First-principles data

Task: estimate the DFT-PBEsol result for perovskite SrTiO3 ((110) film at -1% biaxial strain, space group Cm, pseudocubic axes a ≤ b, single domain at 0 K and fixed strain) (remark: the same calculation in r2SCAN+rVV10 missed its lab check; functionals disagree over twofold along one direction; functionals disagree on whether it's polar; the cell is polar, so this may be a frozen ferroelectric's response; its symmetry isn't settled; omits the quantum motion that keeps real SrTiO3 non-polar).
Answer: smallest principal component of the static permittivity tensor 322, intermediate principal static relative permittivity 437 and highest principal value of the static permittivity tensor 1450

Task: estimate the r2SCAN+rVV10 with PBEsol's Born charges and ε∞ result for perovskite SrTiO₃ with 1 Ti replaced by Zn and 2 Sr by La in a supercell of 8 formula units (lowest-energy config. found, stress = 0, SG P1, pseudocubic a ≤ b ≤ c, single domain, 0 K, const. strain) (remark: this method missed its lab check; the cell is polar, so this may be a frozen ferroelectric's response; omits the quantum motion that keeps real SrTiO3 non-polar).
Answer: smallest principal component of the static permittivity tensor 104, intermediate principal static relative permittivity 136 and highest principal value of the static permittivity tensor 205

Task: estimate the r2SCAN+rVV10 with PBEsol's Born charges and ε∞ result for a periodic (111) heterostructure of alternating SrTiO₃ and CaTiO₃ perovskite layers (1 and 3 cation planes in turn, stress-free, space group P21, pseudocubic axes a ≤ b ≤ c, single domain at 0 K and fixed strain) (remark: this method missed its lab check; functionals disagree on how polar it is; the cell is polar, so this may be a frozen ferroelectric's response; omits the quantum motion that keeps real SrTiO3 non-polar).
Answer: smallest principal component of the static permittivity tensor 224, intermediate principal static relative permittivity 357 and highest principal value of the static permittivity tensor 406

Task: estimate the DFT (LDA) result for Sc-substituted SrHfO₃ perovskite (2 Sc replacing Hf, 1 O vacancy, 8-f.u. cell) (most stable configuration found, fully relaxed, Pm symmetry, pseudocubic a ≤ b ≤ c, clamped single-domain values at 0 K) (remark: the same calculation in r2SCAN+rVV10 missed its lab check).
Answer: smallest principal component of the static permittivity tensor 22.2, intermediate principal static relative permittivity 26.4 and highest principal value of the static permittivity tensor 26.8

Task: estimate the DFT (LDA) result for Y-substituted BaTiO₃ perovskite (2 Y replacing Ti, 1 O vacancy, 8-f.u. cell) (lowest-energy config. found, stress = 0, SG P1, pseudocubic a ≤ b ≤ c, single domain, 0 K, const. strain) (remark: the same calculation in r2SCAN+rVV10 missed its lab check).
Answer: smallest principal component of the static permittivity tensor 24.7, intermediate principal static relative permittivity 29.6 and highest principal value of the static permittivity tensor 31.7

Task: estimate the DFT-PBEsol result for perovskite SrTiO₃ with 1 Sr replaced by Na and 1 O by F in a supercell of 8 formula units (stress-free monoclinic cell (Cm), most stable ordering examined, a ≤ b ≤ c in pseudocubic notation, constant-strain values for one domain at 0 K) (remark: the same calculation in r2SCAN+rVV10 missed its lab check; functionals disagree over twofold along one direction; the cell is polar, so this may be a frozen ferroelectric's response; omits the quantum motion that keeps real SrTiO3 non-polar).
Answer: smallest principal component of the static permittivity tensor 80.7, intermediate principal static relative permittivity 159 and highest principal value of the static permittivity tensor 176

Q: What does r2SCAN+rVV10 with PBEsol's Born charges and ε∞ give for the perovskite phase of CaZrO₃ (epitaxial (110) film, in-plane biaxial strain of +2%, orthorhombic Pnma, pseudocubic a ≤ b, monodomain, 0 K, strain held fixed) (remark: not checked against measurements)?
A: The smallest principal component of the static permittivity tensor is 29.0, the intermediate principal static relative permittivity is 29.9 and the highest principal value of the static permittivity tensor is 79.5.

Q: What does DFT-PBEsol give for Sr-site-substituted SrTiO₃ in the perovskite structure (1 Ba per 4 f.u.) ((001) film at +2% biaxial strain, space group Pm, pseudocubic axes a ≤ b, single domain at 0 K and fixed strain) (remark: the same calculation in r2SCAN+rVV10 missed its lab check; functionals give different space groups; for one orientation of the dopants; the cell is polar, so this may be a frozen ferroelectric's response; omits the quantum motion that keeps real SrTiO3 non-polar)?
A: The smallest principal component of the static permittivity tensor is 35.4, the intermediate principal static relative permittivity is 73.6 and the highest principal value of the static permittivity tensor is 104.

Q: What does DFT (LDA) give for Ruddlesden-Popper-type Sr₅Ti₄O₁₃ (stress-free, space group Ccce, the ideal Ruddlesden-Popper cell's axes a ≤ b, single domain at 0 K and fixed strain) (remark: the same calculation in r2SCAN+rVV10 missed its lab check; functionals disagree over twofold along one direction; functionals disagree on whether it's polar; the soft mode is very sensitive to the pseudopotentials)?
A: The smallest principal component of the static permittivity tensor is 44.3, the intermediate principal static relative permittivity is 278 and the highest principal value of the static permittivity tensor is 298.

Q: What does DFT (LDA) give for the perovskite phase of LaScO₃ ((111) layer, +2% equibiaxial strain, P21/c monodomain, pc axes a ≤ b ≤ c, constant-strain conditions at 0 K) (remark: not checked against measurements)?
A: The smallest principal component of the static permittivity tensor is 29.3, the intermediate principal static relative permittivity is 31.2 and the highest principal value of the static permittivity tensor is 35.3.

Task: estimate the r2SCAN+rVV10 with PBEsol's Born charges and ε∞ result for TiO₂ in the anatase structure with 1 Ti vacancy accompanying 4 Ti-site Ta per 16 formula units (minimum-energy configuration among those examined, no residual stress, sp. gr. P-4m2, anatase parent-cell axes (a ≤ b), monodomain at constant strain and 0 K) (remark: this method missed its lab check; functionals disagree over twofold along one direction; functionals disagree on whether it's polar).
Answer: smallest principal component of the static permittivity tensor 23.3, intermediate principal static relative permittivity 112 and highest principal value of the static permittivity tensor 112

Q: What does DFT (LDA) give for Al-substituted rutile TiO₂ (16-f.u. supercell, 2 Al_Ti, 1 oxygen vacancy) (lowest arrangement found, (110) film at -1% biaxial strain, space group Fmm2, the ideal rutile cell's axes a ≤ b, single domain at 0 K and fixed strain) (remark: the same calculation in r2SCAN+rVV10 missed its lab check; the rutile cell can't hold a distortion that may lower it; functionals disagree on how polar it is; for one orientation of the dopants; the cell is polar, so this may be a frozen ferroelectric's response; undoped rutile TiO2 comes out much too soft)?
A: The smallest principal component of the static permittivity tensor is 42.9, the intermediate principal static relative permittivity is 132 and the highest principal value of the static permittivity tensor is 208.

Q: What does r2SCAN+rVV10 with PBEsol's Born charges and ε∞ give for the perovskite phase of SrTiO₃ ((001) film clamped to the lattice of SrRuO3, space group Cc, pseudocubic axes a ≤ b, single domain at 0 K and fixed strain) (remark: this method missed its lab check; a very soft mode makes the permittivity uncertain normal to the film; functionals disagree over twofold along one direction; functionals disagree on how polar it is; the cell is polar, so this may be a frozen ferroelectric's response; its symmetry isn't settled; omits the quantum motion that keeps real SrTiO3 non-polar)?
A: The smallest principal component of the static permittivity tensor is 167, the lower bound on the middle principal static permittivity is 280 and the highest principal value of the static permittivity tensor is 740.

Task: estimate the DFT (LDA) result for rock-salt MgO with 1 Be for Mg in 16 formula units ((001) film at -2% biaxial strain, space group Cm, pseudocubic axes a ≤ b, single domain at 0 K and fixed strain) (remark: the same calculation in r2SCAN+rVV10 missed its lab check; r2SCAN+rVV10 misses the rise in permittivity seen in real (Be,Mg)O films).
Answer: smallest principal component of the static permittivity tensor 9.32, intermediate principal static relative permittivity 10.2 and highest principal value of the static permittivity tensor 12.2

Q: What does DFT (LDA) give for Sc-substituted rutile TiO₂ (8-f.u. supercell, 2 Sc_Ti, 1 oxygen vacancy) (lowest-energy configuration found, (001) film under +2% biaxial strain, space group Imm2, ideal rutile axes with a ≤ b, single domain, 0 K, constant strain) (remark: the same calculation in r2SCAN+rVV10 missed its lab check; undoped rutile TiO2 comes out much too soft)?
A: The smallest principal component of the static permittivity tensor is 18.3, the intermediate principal static relative permittivity is 37.7 and the highest principal value of the static permittivity tensor is 73.8.

Task: estimate the r2SCAN+rVV10 with PBEsol's Born charges and ε∞ result for a rocksalt MgO/BeO (110) superlattice (2 and 2 cation planes in turn, stress-free, space group P1, pseudocubic axes a ≤ b, single domain at 0 K and fixed strain) (remark: not checked against measurements; the rock-salt cell is probably only metastable; r2SCAN+rVV10 misses the rise in permittivity seen in real (Be,Mg)O films).
Answer: smallest principal component of the static permittivity tensor 7.38, intermediate principal static relative permittivity 8.72 and highest principal value of the static permittivity tensor 10.4

Task: estimate the r2SCAN+rVV10 with PBEsol's Born charges and ε∞ result for an anatase TiO₂ supercell of 8 formula units with 2 Ti replaced by Lu and 1 O vacancy (lowest-energy config. found, stress = 0, SG P1, ideal anatase axes, a ≤ b, single domain, const. strain, T = 0 K) (remark: this method missed its lab check; the anatase cell is probably only metastable; the anatase cell is partly reconstructed).
Answer: smallest principal component of the static permittivity tensor 14.6, intermediate principal static relative permittivity 22.8 and highest principal value of the static permittivity tensor 23.8

Q: What does r2SCAN+rVV10 with PBEsol's Born charges and ε∞ give for perovskite SrTiO₃ with 4 Sr replaced by Y and 4 Ti by Al in a supercell of 8 formula units (one stress-free quasi-random supercell, space group: P1, pseudocubic axes: a ≤ b ≤ c, single domain, temperature: 0 K, strain: fixed) (remark: this method missed its lab check; the cell is polar, so this may be a frozen ferroelectric's response; omits the quantum motion that keeps real SrTiO3 non-polar)?
A: The smallest principal component of the static permittivity tensor is 40.9, the intermediate principal static relative permittivity is 44.6 and the highest principal value of the static permittivity tensor is 51.7.

Q: What does DFT-PBEsol give for Pb-substituted rutile TiO₂ (8-f.u. supercell, 1 Pb_Ti, 1 oxygen vacancy) (most stable configuration found, fully relaxed cell, monoclinic Cm, parent rutile axes with a ≤ b, monodomain, constant strain, T = 0 K) (remark: the same calculation in r2SCAN+rVV10 missed its lab check; the rutile cell is partly reconstructed; the cell is polar, so this may be a frozen ferroelectric's response; undoped rutile TiO2 comes out much too soft)?
A: The smallest principal component of the static permittivity tensor is 49.1, the intermediate principal static relative permittivity is 59.3 and the highest principal value of the static permittivity tensor is 68.0.

Q: What does DFT (LDA) give for a superlattice built from repeated rutile TiO₂/HfO₂ (100) bilayers (cation planes per layer: 5/1, stress-free, SG P2/m, axes: ideal rutile, single domain, const. strain, T = 0 K) (remark: the same calculation in r2SCAN+rVV10 missed its lab check; the rutile cell can't hold a distortion that may lower it; functionals disagree on whether it's polar; undoped rutile TiO2 comes out much too soft)?
A: The smallest principal component of the static permittivity tensor is 107, the intermediate principal static relative permittivity is 143 and the highest principal value of the static permittivity tensor is 5740.

Q: What does DFT-PBEsol give for anatase-phase TiO₂ with 1 Ti replaced by V and 1 O replaced by N in a cell of 8 formula units (energetically preferred among the configurations studied, no residual stress, space group No. 8 (Cm), a ≤ b (ideal anatase host axes), monodomain at 0 K with strain held fixed) (remark: the same calculation in r2SCAN+rVV10 missed its lab check)?
A: The smallest principal component of the static permittivity tensor is 29.0, the intermediate principal static relative permittivity is 56.5 and the highest principal value of the static permittivity tensor is 62.4.

Task: estimate the DFT (LDA) result for Sr-site-substituted SrTiO₃ in the perovskite structure (4 Ba per 8 f.u.) (one quasi-random cell, (001) film at 0% biaxial strain, space group Cc, pseudocubic axes a ≤ b, single domain at 0 K and fixed strain) (remark: the same calculation in r2SCAN+rVV10 missed its lab check; functionals disagree over twofold along one direction; for one orientation of the dopants; the cell is polar, so this may be a frozen ferroelectric's response; omits the quantum motion that keeps real SrTiO3 non-polar).
Answer: smallest principal component of the static permittivity tensor 144, intermediate principal static relative permittivity 320 and highest principal value of the static permittivity tensor 324

Q: What does DFT (LDA) give for Al-substituted rutile TiO₂ with interstitial hydrogen (8-f.u. supercell, 1 Al_Ti, 1 H_i) (most stable configuration found, (101)-oriented film coherently strained on SnO₂, P1 symmetry, axes of the ideal rutile cell, monodomain, 0 K, fixed strain) (remark: the same calculation in r2SCAN+rVV10 missed its lab check; for one orientation of the dopants; the cell is polar, so this may be a frozen ferroelectric's response; undoped rutile TiO2 comes out much too soft)?
A: The smallest principal component of the static permittivity tensor is 40.7, the intermediate principal static relative permittivity is 62.3 and the highest principal value of the static permittivity tensor is 139.

Task: estimate the r2SCAN+rVV10 with PBEsol's Born charges and ε∞ result for Y-substituted rutile TiO₂ (8-f.u. supercell, 2 Y_Ti, 1 oxygen vacancy) (lowest-energy configuration found, (110) film coherently strained to IrO₂, space group Cm, ideal rutile axes with a ≤ b, single domain at 0 K and constant strain) (remark: this method missed its lab check; the rutile cell is partly reconstructed; functionals disagree on how polar it is; for one orientation of the dopants; the cell is polar, so this may be a frozen ferroelectric's response; undoped rutile TiO2 comes out much too soft).
Answer: smallest principal component of the static permittivity tensor 15.6, intermediate principal static relative permittivity 43.3 and highest principal value of the static permittivity tensor 94.3